Compound, Space group, System, Method, Result, lab value
orthorhombic AuCaLaSSe2, #63, at 4 GPa, M08-SO, calculated minimum direct band gap 4.075 eV, -
triclinic C9H6AuClN3PS3, #2, at 6 GPa, BLYP+D3(BJ), calculated minimum direct band gap 2.688 eV, -
C2H6Cl2SSe, P21, -, HSE06+D3, calculated minimum direct band gap 4.015 eV, -
wadsleyite (Mg2SiO4), Imma, at 5 GPa, DFT-HSE06, calculated minimum direct band gap 6.841 eV; median of the optical transition energies 14.97 eV, "Mg2SiO4 (forsterite, Pnma) at ambient pressure: band gap 8.7 eV (300 K, normal-incidence specular reflectance)"
orthorhombic Au2GeS4Sr, #23, -, DFT (LDA), calculated minimum direct band gap 0.355 eV, -
rhombohedral Sb2Se2Te, #166, -, DFT (LDA), calculated minimum direct band gap 0.423 eV, -
rhombohedral ordered Na0.8Cs0.2H, #166, -, DFT-r2SCAN, calculated minimum direct band gap 2.542 eV, -
monoclinic CdNa2SSe3Sn, #8, -, DFT-HSE06, calculated minimum direct band gap 2.035 eV, -
rhombohedral Ba3Mo2O9, #166, -, evGW@r2SCAN, calculated minimum direct band gap 4.204 eV, -
C10H8As3O6V, C2, -, DFT (LDA), calculated minimum direct band gap 1.723 eV, -
tetragonal O6PbSn2Ti, #99, -, RS-DDH, calculated minimum direct band gap 3.307 eV, -
Na2GeSSe2, Cmc21, on the lattice of Ag2GeSSe2, r2SCAN+rVV10, calculated minimum direct band gap 2.345 eV, -
hexagonal GaLiO2, #194, -, DFT-HSE06, calculated minimum direct band gap 4.551 eV, "GaLiO2 (orthorhombic, Pna21): band gap 5.6 eV"
hexagonal F3P, #173, -, MVS, calculated minimum direct band gap 6.831 eV, -
SnHg3S4, P-43m, +1% biaxial strain in the (001) plane, DFT-HSE06, calculated minimum direct band gap 1.628 eV; E(ε) − E(0) 0.627 meV/atom; average in-plane stress (σ_xx + σ_yy)/2 (tensile > 0) 0.361 GPa, -
Cd4PbS5, R3m, -, DFT-HSE06, calculated minimum direct band gap 2.272 eV, -